{"compound": "wurtzite AlSb(10-10) slab", "system": "7.5 Å film", "method": "PBE0@PBE", "calculated minimum direct band gap [eV]": 2.413, "observed": "bulk AlSb (phase not stated): smallest direct gap = 2.2 eV (77 K)"}
{"compound": "tetragonal zinc nickel oxide ZnNi₂O₄", "space_group": "I4₁/a, tetragonal", "system": "substitutional gallium on the zinc site, 1 in 4", "method": "PBEsol", "a-axis length [Å]": 5.757, "c lattice constant [Å]": 8.205, "mean dopant–neighbour distance over the 4 closest atoms [Å]": 1.878, "relative change in volume per atom [%]": 0.147}
{"compound": "marcasite FeTe2", "space_group": "Pnnm", "system": "(010) surface, 15.6 Å film", "method": "r2SCAN", "remark": "doubtful: it includes the strain energy of another functional's geometry", "E_surf [J/m2]": 0.96}
{"compound": "monoclinic hafnium tantalum platinum selenide HfTaPtSe₆", "space_group": "Cm, monoclinic", "method": "PBE+D3(BJ)", "a-axis length [Å]": 18.44, "b [Å]": 3.635, "c lattice constant [Å]": 5.985, "theoretical density [g/cm3]": 8.515, "mean nearest-neighbour distance [Å]": 2.550, "conventional unit-cell parameter β [°]": 90.15}
{"compound": "tetragonal intermetallic TiCoCuAl(110) slab", "space_group": "P4mm, tetragonal", "system": "7.9 Å film", "method": "r2SCAN+rVV10", "electronic density of states near the Fermi level (within about 0.2 eV) [states/eV per atom]": 0.618}
{"compound": "rhombohedral lithium tantalum niobium oxide Li₂TaNbO₆", "space_group": "R3, rhombohedral", "system": "neutral oxygen-site vacancy (site 2 of 2), 40-atom cell", "method": "rVV10", "calculated largest gap near EF [eV]": 2.962, "calculated energy gap between occupied and unoccupied states [eV]": 0.476}
{"compound": "monoclinic Sb₈Te₃Se₃", "space_group": "C2/m, monoclinic", "method": "PET-OMAD-S+D3(BJ) (machine-learned potential)", "bulk modulus B [GPa]": 49}
{"compound": "monoclinic NaNCO", "space_group": "Cm, monoclinic", "method": "optB88-vdW", "volume per atom [Å³/atom]": 13.6}